{"formula": "clean Ru(0001)", "case": "surface Ru atom (bonded to H and 9 Ru, and to Al of the adsorbate; level with the adsorbate-free surface's top heavy atom; one of 3 alike) beside intact adsorbed AlH3(NMe3), surface coverage 0.99 nm⁻²", "xc": "PBEsol ΔSCF on r2SCAN+rVV10 geometries", "remark": "its lab check passed, but had no case like this", "BE(Ru 3d5/2) relative to the Fermi edge with single-line experimental calibration [eV]": 279.73, "XPS chemical shift of Ru 3d5/2 from the substrate component [eV]": -0.26}
{"formula": "Pt(111)-(2×2)-O (θ = 1/4, fcc sites)", "case": "Ru atom (in C10H9Ru; bonded to 10 C, and to Pt of the surface) of the adsorbed product of the step RuCp2 → C10H9Ru* + H* (RuCp2 dissociates at a C-H bond of a ring), surface coverage 0.94 nm⁻²", "xc": "PBEsol ΔSCF on r2SCAN+rVV10 geometries", "remark": "its lab check passed, but had no case like this; the program warned about the relaxation's electronic state; its calibration, in a metal, may not carry over; the product may have lower forms; less sure for a transition metal in a compound", "BE(Ru 3d5/2) relative to the Fermi edge with single-line experimental calibration [eV]": 280.45}
{"formula": "Ge(100)-(2×1), with one Cl on each dimer atom", "case": "Ru atom (in O4Ru; bonded to 4 O) of reacted RuO4 (inserted into a surface bond), coverage 0.78 per nm²", "xc": "r2SCAN ΔSCF on r2SCAN+rVV10 geometries", "remark": "its lab check passed, but had no case like this; its calibration, in a metal, may not carry over; other products may be lower; less sure, as electrons probably drifted into a level that the hole pulls down; less sure for a transition metal in a compound", "Ru 3d5/2 BE (vs. E_vac of the adsorbate-free surface, one-point calibration to experiment) [eV]": 288.34}